Calculated properties

With r²SCAN, we obtain for the (0001) surface of InTi3N2 (P63/mmc) (remark: on (0001), N next to In and Ti, H to Ti) a dissociative adsorption barrier of gas-phase NH3 (r2SCAN) of 0.34 eV, an energy barrier for NH3 dissociation from the molecularly adsorbed state (r²SCAN) of 0.87 eV, an E_TS for NH3 dissociation in r2SCAN of 0.341 eV and a r2SCAN energy of NH3 fragments coadsorbed on neighboring sites of -1.27 eV. Calculations on a He interstitial (He_i) in Zr3MgO (Cmcm) with r²SCAN yield an E_b of one added He atom of -2.22 eV, an effective volume of one added helium atom of 6.0 Å³ and a change in total magnetization of the cell upon insertion of one He atom of 0.00 μB. Calculations on Ho2SiI2 (R-3m) with HSE (remark: 4f levels left out) yield a calculated smallest direct band-gap energy E_g,dir of 0.82 eV. With r²SCAN+rVV10, we obtain for Sr2CaUO6 (P21/c) a G-modulus of 52 GPa and an E of 136 GPa. With an optimally tuned hybrid (PBE-based), we obtain for V4Ba3O13 (C2/c) a short-range HFX fraction α_SR (tuned) of 22.5 % and a ⟨r²⟩ − ⟨r⟩² of the Wannier function used for tuning of 1.11 Å². Calculations on the Al self-interstitial (Al_i) in Al4Zr2C5 (R-3m) with r²SCAN yield an E_b of one added Al atom of 0.14 eV, a voltage on addition of one Al atom of 0.05 V, an effective volume of one added aluminum atom of 6.4 Å³ and a change in total magnetization of the cell upon insertion of one Al atom of 0.00 μB. Calculations on wolframite-type scandium tantalate (P2/c) with NEVPT2 yield an E(⁴T_2) of Cr³⁺ of 1.76 eV and a position of the Cr³⁺ ⁴T_1(⁴F) absorption band of 2.77 eV. With r²SCAN+rVV10, against HSE06's band edges, we obtain for a Cl interstitial (Cl_i) in Ti3Pb2O8 (C2/m) a donor depth below E_c of 2.02 eV, a defect acceptor level above the valence band edge of 0.79 eV and a depth ΔE of the deepest defect level from the closer of E_c and E_v of 0.79 eV. With HSE, we obtain for SnTi7Ni16O32 (P-43m) (remark: the magnetic order is undecided) a site magnetic moment (max.) of 1.71 μB and a spontaneous magnetization of 0.32 T. Calculations on Ti5CO2N2 (R-3m) with r²SCAN yield a bulk modulus B of 245 GPa. With r²SCAN+rVV10, we obtain for bismuth sulfate (Bi2(SO4)3) (C2/c) an enthalpy of formation of -1.52 eV atom⁻¹. Experimentally, Bi2(SO4)3 (phase not stated) has a formation enthalpy of -2544.3 kJ/mol (298 K). Calculations on the (112) surface of Ta5Ge3 (I4/mcm) with r²SCAN yield a γ_surf of 1.96 J/m².